DFT-PBEsol gives tetragonal Hf2TiNbN4 [I-4m2, no. 119] an E_form of -1.70 eV atom⁻¹.
hybrid DFT (HSE06) gives tetragonal Sr6MgAg [I4/mmm, no. 139] (remark: doubtful: it includes the strain energy of another functional's geometry) an E_form of -0.04 eV atom⁻¹.
DFT (r2SCAN) gives ScZr5N6 [C2/m] an E_form of -2.01 eV atom⁻¹.
DFT-PBEsol gives monoclinic RuRhCrFeP4 [Pm, no. 6] an E_form of -0.68 eV atom⁻¹.
MACE-MPA-0 (machine-learned potential) gives Ti4CO3 [Pm-3m] an E_form of -2.19 eV atom⁻¹.
DFT (r2SCAN) predicts that Cs3RbSr4Sb4 [I4mm] has an E_form of -1.00 eV atom⁻¹.
DFT (r2SCAN) predicts that rhombohedral CuGePSe [R3m, no. 160] has an E_form of -0.20 eV atom⁻¹.
hybrid DFT (HSE06) predicts that orthorhombic PdPtSi4 [Fdd2, no. 43] has an E_form of -0.39 eV atom⁻¹.
DFT (r2SCAN) predicts that orthorhombic ordered Hf0.5Ti0.5Ge2 [Amm2, no. 38] (remark: doubtful: it includes the strain energy of another functional's geometry) has an E_form of -0.44 eV atom⁻¹.
DFT-PBEsol predicts that tetragonal Pb3SnSe4 [I4/mmm, no. 139] has an E_form of -0.51 eV atom⁻¹.
In experiments on Ga2S3 (Cc), the formation enthalpy is -516.3 kJ/mol (298 K). r2SCAN+D3(BJ) predicts that tetragonal Ga2S3 [I4_1md, no. 109] (remark: doubtful: it includes the strain energy of another functional's geometry) has an E_form of -0.85 eV atom⁻¹.
rVV10 gives a sheet of CaBi2S4 [R-3m] (1 layer) an E_form of -0.97 eV atom⁻¹.
MACE-MPA-0 (machine-learned potential) gives tetragonal Ti5MoRu4 [P4/mmm, no. 123] an E_form of -0.64 eV atom⁻¹.
LAK gives monoclinic Pb2CdHgSn4Se8 [P2/m, no. 10] (remark: doubtful: it includes the strain energy of another functional's geometry) an E_form of -0.37 eV atom⁻¹.
PET-MAD-S 1.6 (machine-learned potential) gives Cd2HgSSe2 [I-4m2] an E_form of -0.61 eV atom⁻¹.
r2SCAN+SOC predicts that tetragonal LaAu4Ag2 [I4/mmm, no. 139] has an E_form of -0.48 eV atom⁻¹.
DFT (LDA) predicts that Sc2SbSe [P-6m2] (remark: doubtful: it includes the strain energy of another functional's geometry) has an E_form of -1.37 eV atom⁻¹.
SOGGA gives hexagonal Zr6IrTeSe [P-62c, no. 190] (remark: doubtful: it includes the strain energy of another functional's geometry) an E_form of -0.80 eV atom⁻¹.
DFT-PBEsol predicts that Sn2GeSi4C3 [Cm] has an E_form of 0.29 eV atom⁻¹.
MACE-MPA-0 (machine-learned potential) predicts that monoclinic Ba2Cu3AgO4 [C2/m, no. 12] has an E_form of -1.38 eV atom⁻¹.
WC predicts that orthorhombic MgCd2S3 [Cmc2_1, no. 36] (remark: doubtful: it includes the strain energy of another functional's geometry) has an E_form of -0.93 eV atom⁻¹.
MACE-MPA-0 (machine-learned potential) predicts that TiRuO4 [P21/c] has an E_form of -2.11 eV atom⁻¹.
MACE-MPA-0 (machine-learned potential) gives tetragonal V3W5 [P4/mmm, no. 123] an E_form of -0.09 eV atom⁻¹.
SevenNet-0 (machine-learned potential) gives orthorhombic W2Mo2Ru10AgIr [Imm2, no. 44] an E_form of -0.05 eV atom⁻¹.
BEEF-vdW predicts that monoclinic ordered Sn0.25Ge0.75Se2 [C2, no. 5] has an E_form of -0.28 eV atom⁻¹.
hybrid DFT (HSE06) gives hexagonal CrPd3Cu3 [P6_3/m, no. 176] (remark: not the ground state; doubtful: it includes the strain energy of another functional's geometry) an E_form of -0.11 eV atom⁻¹.
DFT-PBEsol predicts that monoclinic Sr2Mg2GaSn [P2_1/m, no. 11] has an E_form of -0.47 eV atom⁻¹.
hybrid DFT (HSE06) gives Cu2In2SeS3 [C2] an E_form of -0.63 eV atom⁻¹.
SCAN+rVV10 predicts that orthorhombic In3SbTe2 [Immm, no. 71] (remark: doubtful: it includes the strain energy of another functional's geometry) has an E_form of -0.25 eV atom⁻¹.
OFR2 predicts that monoclinic Al2In2AsSb3 [C2, no. 5] has an E_form of -0.25 eV atom⁻¹.
BEEF-vdW gives a two-dimensional structure of monoclinic ScSbSe3 [P2_1/m, no. 11] (1-layer-thick film) an E_form of -0.94 eV atom⁻¹.
DFT (r2SCAN) predicts that orthorhombic Au8CuIn2 [Immm, no. 71] has an E_form of -0.10 eV atom⁻¹.